Calculated properties

Q: What does HSE06, with r2SCAN's spin-orbit correction give for BeAl₂GeN₄ [#31] (wavelength: 193, thickness: 2000, diameter: 80, bias: 5, gap: HSE06, bands: semilocal)?
A: The computed energy gap of the photodiode's absorbing layer is 5.23 eV.

Q: What does DFT-r2SCAN give for LaBiO₂Se [#63]?
A: The shear modulus μ is 38 GPa and the Young's modulus (Y) is 99 GPa.

Q: What does DFT-PBEsol give for Y₂InZrN₂ [#194]?
A: The enthalpy of formation is -1.4 eV per atom.

Q: What does r2SCAN+DMFT at 600 K with no U on the anions, paramagnetic, at long wavelengths give for Ni₇O₈ [#225] (double counting: following, bands: r2scan, kelvin: 600, wavelength: 633)?
A: The n(ω→0) from DMFT is 2.80.

Q: What does DFT-r2SCAN give for the (111) surface of Fe2MnGa [Fm-3m]?
A: The E_surf is 2.1 J m-2.

Task: estimate the r2SCAN, from the optical spectrum result for Sr₂Ti₂O₅ [#131] (wavelength: 633, thickness: 10).
Answer: plasma frequency of the conduction electrons 3.12 eV

Q: What does DFT-r2SCAN give for Ti3O5 [C2/m]?
A: The shear modulus μ is 100 GPa and the Young's modulus (Y) is 256 GPa.

Q: What does DFT-r2SCAN give for the (010) surface of PbP [Pmma]?
A: The E_surf is 0.3 J m-2.